Computed values

r2SCAN+D3(BJ) gives HfTiSSe3 (Pm) a shortest bond length from Se to its first coordination sphere of 2.560 Å and a longest Se–X distance (X = first-shell neighbor) of 2.652 Å.

DFT-HSE06 gives Tl2Cu2ZrSe4 (#12) a shortest bond length from Se to its first coordination sphere of 2.439 Å and a longest Se–X distance (X = first-shell neighbor) of 2.718 Å.

r2SCAN+D3(BJ) gives SnPt3Se8 (C2/m) a shortest bond length from Se to its first coordination sphere of 2.516 Å and a longest Se–X distance (X = first-shell neighbor) of 2.694 Å.

DFT-r2SCAN gives BiTeSe3 (#11) a shortest bond length from Se to its first coordination sphere of 2.461 Å and a longest Se–X distance (X = first-shell neighbor) of 3.405 Å.